Calculated properties

| Crystal | Symmetry | System | Method | Remark | Result |
|---|---|---|---|---|---|
| amorphous Ga-Zn-O with Ga:Zn = 2:1 | - | Ga atom (with a share of the trapped electrons; neighbours O at 1.83, 1.89 and 1.90 Å; nearest metal Ga at 2.47 Å; 1.27 Å from the defect) at an O vacancy with one H 3.5 Å away (charge -1; as H on metal; the missing O was bonded to 2 Ga and 1 Zn; the metals nearest to the vacant site are Ga at 1.3 Å, Ga at 1.8 Å, Zn at 2.1 Å, Ga at 3.2 Å and Ga at 3.5 Å) | LAK ΔSCF on r²SCAN geometries | not checked against measurements; a learned potential made the glass; metals trap two of the electrons; without the cell's charged background, about 0.2 eV higher per unit of positive charge | ΔBE(Ga 2p) relative to the Ga mean in the defect-free film -0.98 eV |
| amorphous Ga-Zn-O with Ga:Zn = 5:1 | - | Ga atom (with a share of the trapped electrons; neighbours O at 1.84, 1.91 and 1.95 Å; nearest metal Ga at 2.39 Å; 2.47 Å from the defect) at interstitial H (charge -1; as a hydroxyl; nearest metals Ga at 2.3 Å, Ga at 2.5 Å, Ga at 2.6 Å, Zn at 2.7 Å and Ga at 2.9 Å) | r²SCAN ΔSCF | not checked against measurements; a learned potential made the glass; metals trap two of the electrons; without the cell's charged background, about 0.2 eV higher per unit of positive charge | ΔBE(Ga 2p) relative to the Ga mean in the defect-free film -0.42 eV |
| amorphous In-Ga-O with In:Ga = 1:5 | - | Ga atom (neighbours O at 1.85, 1.86 and 1.87 Å; H at 1.55 Å; nearest metal Ga at 3.04 Å; 1.55 Å from the defect) at an O vacancy holding one H (charge +1; as H on metal; the missing O was bonded to 3 Ga; nearest metals Ga at 1.9 Å, Ga at 2.1 Å, Ga at 2.4 Å, Ga at 3.4 Å and Ga at 3.6 Å) | r²SCAN ΔSCF | not checked against measurements; a learned potential made the glass; includes a lasting rearrangement of the glass; without the cell's charged background, about 0.2 eV higher per unit of positive charge | ΔBE(Ga 2p) relative to the Ga mean in the defect-free film -0.33 eV |
| amorphous-Al2O3/β-Ga2O3(-201) stack | - | Ga atom (bonded to 3 O at 1.88 to 2.08 Å and 1 Ga at 2.61 Å; 1.5 Å from the defect's centre; 0.7 Å into the β-Ga2O3 from the interface) at an O vacancy (charge 0; 0.8 Å into the β-Ga2O3 from the interface) in a stack | HSE06 ΔSCF | atoms' shifts narrowly missed their lab check; one small model of the interface; the glass has partly ordered | ΔBE (Ga 2p, same atom, with defect minus without) -0.88 eV |
| a-InGaZnO (In:Ga:Zn = 1:4:1) | - | Ga atom (neighbours O at 1.87, 1.88, 1.94 and 2.22 Å; H at 1.73 Å; nearest metal Zn at 2.99 Å; 1.73 Å from the defect) at an O vacancy holding two H (charge +2; as one H on metal and a hydroxyl; the missing O was bonded to 1 In, 1 Ga and 1 Zn; nearest metals Ga at 2.0 Å, In at 2.2 Å, Zn at 2.2 Å, Ga at 3.2 Å and Ga at 3.8 Å) | r²SCAN ΔSCF | not checked against measurements; a learned potential made the glass; without the cell's charged background, about 0.2 eV higher per unit of positive charge | ΔBE(Ga 2p) relative to the Ga mean in the defect-free film 0.46 eV |
| 4H-silicon carbide | P6_3mc | Ga–vacancy complex (Ga_Si–V_C), 4H polytype, charge -1, on the C site with 4 Si at 1.89 Å and the Si site with 4 C at 1.89 to 1.90 Å, atom: Ga with 3 C at 1.99 to 2.08 Å, part of the defect | PBEsol ΔSCF on r²SCAN geometries | such values missed their lab check, which had only other elements | Ga 2p core-level shift with respect to Ga_Si in the -1 charge state 0.19 eV |
| Al0.25Ga0.75N coherently grown on (0001)-oriented GaN | - | Ga atom (bonded to 3 N at 1.88 Å and 1 H at 1.93 Å; bonded to the added H; 1.7 Å into the GaN from the interface at the Ga face (0001) of GaN) at interstitial H (charge +1; 0.2 Å into the Al0.25Ga0.75N from the interface at the Ga face (0001) of GaN) in a stack | HSE06 ΔSCF | atoms' shifts narrowly missed their lab check; one small model of the interface; the alloy is an ordered stand-in | Ga 2p binding energy minus its average over interior sites of the GaN without the defect 1.20 eV |
| amorphous In-Ga oxide (In:Ga = 2:1) | - | Ga atom (neighbours O at 1.83, 1.86, 1.87 and 1.89 Å; nearest metal Ga at 3.07 Å; 1.77 Å from the defect) at an O vacancy (charge +2; the missing O was bonded to 3 In and 1 Ga; nearest metals Ga at 1.8 Å, In at 2.1 Å, In at 2.1 Å, In at 2.6 Å and Ga at 3.8 Å) | r²SCAN ΔSCF | not checked against measurements; a learned potential made the glass; includes a lasting rearrangement of the glass; without the cell's charged background, about 0.2 eV higher per unit of positive charge | ΔBE(Ga 2p) relative to the Ga mean in the defect-free film 0.03 eV |
| amorphous Al2O3 on an amorphous InGa3Zn2O8 substrate | - | Ga atom (bonded to 4 O at 1.85 to 1.97 Å; 3.0 Å from the defect's centre; 0.1 Å into the amorphous Al2O3 from the interface) at an O vacancy (charge +2; 1.9 Å into the amorphous Al2O3 from the interface) in a stack | PBEsol ΔSCF on HSE06 geometries | atoms' shifts narrowly missed their lab check; one small model of the interface; includes this model's interface dipole | Ga 2p core-level shift with respect to the mean binding energy in the interior of a-InGa3Zn2O8 without the defect 1.15 eV; Ga 2p binding energy shift due to initial-state effects, relative to the line averaged over the interior of the amorphous InGa3Zn2O8 before the defect is introduced 1.04 eV; final-state relaxation component of the gallium 2p photoemission shift from the average line inside the amorphous InGa3Zn2O8 before the defect is introduced 0.11 eV |
| Si3N4 on the polar planes of Al0.25Ga0.75N | - | Ga atom (bonded to 3 N at 1.95 to 1.97 Å; 1.7 Å from the defect's centre; 0.6 Å into the Al0.25Ga0.75N from the interface at the metal face (0001) of Al0.25Ga0.75N) at an N vacancy (charge +1; 1.2 Å into the amorphous Si3N4 from the interface at the metal face (0001) of Al0.25Ga0.75N) in a stack | r²SCAN ΔSCF on HSE06 geometries | atoms' shifts narrowly missed their lab check; one small model of the interface | ΔBE (Ga 2p, same atom, with defect minus without) 0.68 eV |
| β-Ga2O3 | C2/m | Pt on Ga's site, charge +1, on the Ga site with 6 O at 1.94 to 2.07 Å, atom: Ga with 6 O at 1.91 to 2.13 Å, 3.1 Å from the defect | HSE06 ΔSCF on r²SCAN geometries | such values missed their lab check, which had only other elements | ΔEB(Ga 2p) relative to the same site in the perfect lattice 0.44 eV; Ga 2p BE shift referenced to the mean over Ga sites in the pristine host 0.39 eV |
| wurtzite GaN | P63mc | Sc on Ga's site next to interstitial N, charge -1, atom: Ga with 5 N at 1.96 to 2.17 Å, 2.2 Å from the defect | r²SCAN ΔSCF | such values missed their lab check, which had only other elements | Ga 2p XPS chemical shift relative to the defect-free host -0.72 eV; Ga 2p initial-state CLS vs. defect-free bulk -0.73 eV; final-state relaxation contribution to the Ga 2p BE shift from the perfect-lattice value 0.01 eV |